crystal; system; functional; remark; result
InGaZnO4 in the amorphous state; reaction Zn-O + CH3OH → Zn-OCH3 + H-O of one molecule with one Zn-O bond, for cleavage of one typical 1.99 Å bond between the Zn under attack (bound to 5 O) and the departing O (bound to 3 Zn and 1 Ga, at 101°, 105° and 132° to that bond); r2SCAN on r2SCAN+rVV10 geometries; "the same calculation in r2SCAN+rVV10 missed its lab check on reaction energies; a learned potential made the glass; other bonds change too; the search is unsure in glasses with a metal"; ΔE_r with respect to the isolated gas molecule and the empty glass host (exothermic if < 0) 2.98 eV
CNH2* decomposition to NH2* + C* on Mo/Si-terminated MoSi2 (110) of the tetragonal polymorph; -; optB88-vdW//rev-vdW-DF2; not checked against measurements; reaction energy at infinite separation of the adsorbed species -0.32 eV
HF* → F* + H* bond scission on Al-terminated RuAl (100) pre-covered with 14.9 F nm⁻²; simulation cell of 1.07 nm² in the surface plane; optB88-vdW//rev-vdW-DF2; "not checked against measurements; the surface itself rearranges; the layer rearranges into a higher form than its reference, and a lower one may exist"; reaction energy at infinite separation of the adsorbed species -1.07 eV
CH3CH2I* → CH2CH2I* + H* on Ir(111) precovered with 11.6 F/nm²; simulation cell of 1.03 nm² in the surface plane; r2SCAN+rVV10//rev-vdW-DF2; not checked against measurements; reaction energy at infinite separation of the adsorbed species -0.12 eV
Y2Si2O7 in the amorphous state; reaction Y-O + NH3 → Y-NH2 + H-O of one molecule with one Y-O bond, single typical site, bond length 2.3 Å, first shell of target Y: 7 O, of leaving O: 1 Si and 3 Y, angles to the bond at O: 98°, 105°, 129°; PBE0-D3(BJ) on r2SCAN+rVV10 geometries; "the same calculation in r2SCAN+rVV10 missed its lab check on reaction energies; a learned potential made the glass; other bonds change too; the search is unsure in glasses with a metal; the attacked bond doesn't fully break"; ΔE_r with respect to the isolated gas molecule and the empty glass host (exothermic if < 0) 1.96 eV
surface reaction N(CH3)3* → CH3N(CH2)CH3* + H* over η2-CuAl(001) (Al/Cu termination, b < c < a setting); -; rev-vdW-DF2; not checked against measurements; reaction energy at infinite separation of the adsorbed species -0.05 eV
CH2CH(CH2)O* → CH2CHCH2* + O* on Pt(111); -; optB88-vdW//rev-vdW-DF2; not checked against measurements; reaction energy at infinite separation of the adsorbed species -0.25 eV
Si0.5Ge0.5(100)-2×1 capped with one F per dimer atom; "etch step (*Si)SiF3 + F(g) → *Si• + SiF4(g) (F• breaking the last Si-Si back bond; once the site has reacted with 2 F2), initial bond lengths of one Si at the site: Si–F 1.56, 1.58 and 1.59 Å, Si–Si 2.34 Å, 1.22 nm² surface cell"; HSE06-D3(BJ)//r2SCAN+rVV10; "not checked against measurements; its electronic state is in doubt; one random arrangement of the alloy"; "ΔE from separated reactants to adsorbed products, prior to desorption -4.57 eV; E_des of the gaseous product 0.46 eV"
dissociation of adsorbed Rh(C2H4)(acac) into adsorbed Rh(C2H4) and adsorbed acetylacetonate on the (100) surface of Rh; acac: acetylacetonate; optB88-vdW//rev-vdW-DF2; this method puts whole depositions too far uphill; reaction energy at infinite separation of the adsorbed species 0.16 eV
reaction Al(hfac)(CH3)2* → Al(CH3)2* + hfac* on Al/Cu-terminated θ-CuAl2(101); hfac: hexafluoroacetylacetonate; r2SCAN+rVV10//rev-vdW-DF2; "this method puts whole depositions too far uphill; the surface itself rearranges"; reaction energy at infinite separation of the adsorbed species 0.68 eV
Hf2Si2O5N2 in the amorphous state; reaction Hf-O + H2 → Hf-H + H-O of one molecule with one Hf-O bond, at one 2.11 Å bond picked for a low product, with the attacked Hf bonded to 4 O and 2 N, and the leaving O to 3 Hf at angles of 91° and 122° to the bond; rev-vdW-DF2 on r2SCAN+rVV10 geometries; "the same calculation in r2SCAN+rVV10 missed its lab check on reaction energies; a learned potential made the glass; other bonds change too; the search is unsure in glasses with a metal"; ΔE_r with respect to the isolated gas molecule and the empty glass host (exothermic if < 0) -0.21 eV
Zr2Al2O7 in the amorphous state; reaction Al-O + H2 → Al-H + H-O of one molecule with one Al-O bond, one scissile bond of 1.81 Å chosen for a low-energy product, 5 O around the attacked Al, 2 Al and 1 Zr around the leaving O at 104° and 136° to the scissile bond; PBE0-D3(BJ) on r2SCAN+rVV10 geometries; "the same calculation in r2SCAN+rVV10 missed its lab check on reaction energies; a learned potential made the glass; other bonds change too; the search is unsure in glasses with a metal; the attacked bond doesn't fully break"; ΔE_r with respect to the isolated gas molecule and the empty glass host (exothermic if < 0) 0.65 eV
α-cristobalite SiO2(101) with 4.9 NH2 per nm²; "etch step (*O)2SiF2 + HCl(g) → (*O)SiClF2 + *OH (HCl breaking the Si-O back bond; once the site has reacted with 1 HF), periodic slab with a lateral area of 1.63 nm²"; HSE06-D3(BJ)//r2SCAN+rVV10 with a CCSD(T) cluster correction; "not checked against measurements; the surface is metastable, as it has a lower form"; energy of reaction (infinitely separated reactants to product) 0.67 eV
BH2I* → BH2* + I* on Mo(111); -; r2SCAN+rVV10//rev-vdW-DF2; not checked against measurements; reaction energy at infinite separation of the adsorbed species -4.23 eV
Ru(0001) with 1.0 I per nm² on its terrace; etch step *Ru + *I → RuI(g) (the Ru is an adatom, and takes I from the terrace), 1.01 nm² cell; r2SCAN+rVV10; not checked against measurements; reaction energy to the adsorbed products, before desorption 0.44 eV
NH3* → NH2* + H* on I-precovered Al/Co-terminated CoAl(110) (3.3 I/nm²); simulation cell of 0.91 nm² in the surface plane; optB88-vdW//rev-vdW-DF2; not checked against measurements; reaction energy at infinite separation of the adsorbed species -0.50 eV
hydroxylated α-Al2O3(0001) surface (15.3 bridging OH nm⁻²); reaction O-H* + AlMe3 → O-AlMe2* + CH4 (first ligand exchange), 1.37 nm² slab cell; RPBE//r2SCAN+rVV10; not checked against measurements; E_rxn at the most stable site found (separated products vs. separated reactants) -1.72 eV
Hf(N(CH3)2)(NH2)* → Hf(NH2)* + N(CH3)2* over the Hf/N-terminated HfN (100) surface; -; optB88-vdW//rev-vdW-DF2; this method puts whole depositions too far uphill; reaction energy at infinite separation of the adsorbed species 1.26 eV
Re(0001) with a terrace Cl coverage of 3.8 nm⁻²; etch step *ReCl2 + *Cl → ReCl3(g) (the Re is an adatom, and takes Cl from the terrace), lateral cell area of 1.05 nm²; rev-vdW-DF2//r2SCAN+rVV10; "not checked against measurements; the open-shell product is less sure"; "ΔE_rxn (to separated products) 6.26 eV; E_des of the gaseous product 5.49 eV"
amorphous Si:H at 10 at.% H concentration (cell composition H12Si108); reaction Si-H + HCl → Si-Cl + H2 of one molecule with one Si-H bond, one 1.5 Å Si–H bond chosen for a low-energy product, attacked Si bonded to 1 H and 3 Si, leaving H bonded to 1 Si; r2SCAN on r2SCAN+rVV10 geometries; "the same calculation in r2SCAN+rVV10 missed its lab check on reaction energies; a learned potential made the glass; some cells of the glass have a lower form"; reaction energy E_rxn (w.r.t. the isolated molecule and bare glass, by-product outgassed, negative if downhill) -0.74 eV
HfAl2O5 in the amorphous state; reaction Hf-O + NH3 → Hf-NH2 + H-O of one molecule with one Hf-O bond, at one 1.95 Å bond selected for a low transition-state energy, attacked Hf coordinated by 6 O, leaving O by 1 Al and 1 Hf, Hf–O–Al angle 161°; PBE0-D3(BJ) on r2SCAN+rVV10 geometries; "the same calculation in r2SCAN+rVV10 missed its lab check on reaction energies; a learned potential made the glass; other bonds change too; the search is unsure in glasses with a metal; the attacked bond doesn't fully break; includes a lasting rearrangement of the glass"; ΔE_r with respect to the isolated gas molecule and the empty glass host (exothermic if < 0) 0.17 eV
Si2H6_ads → 2 SiH3_ads on HfSi(210) (Si termination, b < c < a); -; r2SCAN+rVV10//rev-vdW-DF2; "not checked against measurements; an adsorbate has partly split"; reaction energy at infinite separation of the adsorbed species -0.13 eV
reaction Al(C2H5)(Cp)* → Al(Cp)* + C2H5* on Al-terminated D023-ZrAl3(110); -; r2SCAN+rVV10//rev-vdW-DF2; this method puts whole depositions too far uphill; reaction energy at infinite separation of the adsorbed species -0.15 eV
the reaction Al(iPr-amd)Cl* → Al(iPr-amd)* + Cl* on Al-terminated Ni2Al3(10-11); iPr-amd: N,N'-diisopropylacetamidinate; RPBE//rev-vdW-DF2; this method puts whole depositions too far uphill; reaction energy at infinite separation of the adsorbed species 0.18 eV